{"compound": "YSc4In3N8", "space_group": "P2/m", "system": "Ca substituting for Sc (site 2 of 2), 1 in 12", "method": "HSE06", "substitution energy [eV]": 3.9}
{"compound": "BaCeN2", "space_group": "P63/mmc, No. 194", "system": "(11-20) slab, 7.3 Å thick layer", "method": "HSE06", "calculated band gap [eV]": 1.3}
{"compound": "Rb2CaCl2I2", "space_group": "I4/mmm, No. 139", "method": "optB88-vdW", "electron effective mass [electron masses]": 0.33}
{"compound": "Chevrel-phase Mo6BiSe8", "method": "r²SCAN", "lattice constant a [Å]": 9.625, "lattice constant c [Å]": 11.87}